MgCdZnTe3 (space group P3m1) was studied in PET-OMAD-S (machine-learned potential), where its lowest optical phonon frequency at Γ (imaginary shown as negative) equals 31.80 cm^-1. Within PBE+D3, beta-gallium(II) sulfide (space group P63/mmc) (-0.75% biaxial strain in the (0001) plane) is found to have a lowest optical phonon frequency at Γ (imaginary shown as negative) of 21.84 cm^-1. hcp magnesium was studied in PBE, where its lowest optical phonon frequency at Γ (imaginary shown as negative) equals 155.7 cm^-1. W6RuPt (space group P4/mmm) was studied in MACE-MPA-0 (machine-learned potential), where its lowest optical phonon frequency at Γ (imaginary shown as negative) equals 31.29 cm^-1. Within vdW-DF-cx, 3C-silicon carbide (space group F-43m) (-1.5% uniaxial strain along [001]) is found to have a lowest optical phonon frequency at Γ (imaginary shown as negative) of 803.7 cm^-1. BiSbSeTe2 (space group Cm) was studied in PET-MAD-S 1.6+D3(BJ) (machine-learned potential), where its lowest optical phonon frequency at Γ (imaginary shown as negative) equals 28.92 cm^-1. Within LDA, K2PtSeS (space group Pmmm) (-1.6% biaxial strain in the (001) plane) is found to have a lowest optical phonon frequency at Γ (imaginary shown as negative) of 38.56 cm^-1. Within SevenNet-0 (machine-learned potential), ordered AlP0.75As0.25 (space group Cm) is found to have a lowest optical phonon frequency at Γ (imaginary shown as negative) of 98.31 cm^-1.